First-principles data

## Cd2SiGePSbAs2 [P1, No. 1]
r2SCAN results
calculated density: 5.151 g cm⁻³
mean nearest-neighbor separation: 2.415 angstrom
lattice constant a: 5.997 angstrom
unit cell dimension b: 6.021 angstrom
unit cell dimension c: 6.967 angstrom
average distance from Si to its 4 nearest neighbors: 2.396 angstrom

## YNiGe2 [Amm2]
r2SCAN results
remark: without LO-TO splitting
highest Γ-point phonon frequency: 347 cm^-1

## In2Ba [P63/mmc, No. 194]
HSE06 results
modulus of rigidity (Hill average): 26.85 GPa
aggregate Young's modulus Y (VRH): 63.25 GPa
C11: 72.01 GPa
C12: 26.06 GPa
C13: 16.26 GPa
C33: 44.59 GPa

## Zn3AgCu2 [P4/mmm]
PBEsol results
average volume per atom: 13 Å^3/atom

## Au2WTi5 [P-4m2, No. 115]
r2SCAN+D3(BJ)-ATM results
density of electronic states g(E) within roughly 0.2 eV on either side of the Fermi level: 0.725 states/eV per atom

## LaYOs4 [F-43m]
r2SCAN results
calculated E_gap: 0.0 eV

## Ga2BP3 [Cmc21], +1.5% uniaxial strain along [010]
r2SCAN results
lowest optical phonon frequency at Γ (imaginary shown as negative): 102.5 cm^-1
orientationally averaged electronic relative permittivity εr,∞: 9.769
direction-averaged n(0): 3.126

## inverse perovskite SnCa3O, -1.5% uniaxial strain along [111]
r2SCAN results
remark: doubtful: the gap is so narrow that the bands may be crossed or inverted
calculated smallest valence-to-conduction band gap at the same k-point: 0.113 eV

## ReWTa4 [P4/mmm, No. 123]
PET-OMat-S (machine-learned potential) results
remark: without LO-TO splitting
highest Γ-point phonon frequency: 192 cm^-1

## Pd3Cr [Pm-3m, No. 221], on the lattice of CrRh3
r2SCAN results
total magnetic moment per atom: 0.7 Bohr magnetons per atom

## Ti4MoCu3 [P4/mmm], on the lattice of Ti4MoRu3
r2SCAN results
density of electronic states g(E) within roughly 0.2 eV on either side of the Fermi level: 0.795 states/eV per atom
spin polarization ratio near the Fermi energy: 3.12 %
largest local magnetic moment (spin contribution): 0.747 Bohr magnetons

## ZnAg2Cl4 [I-4, No. 82]
r2SCAN+SOC results
ΔEf: -0.9 eV atom⁻¹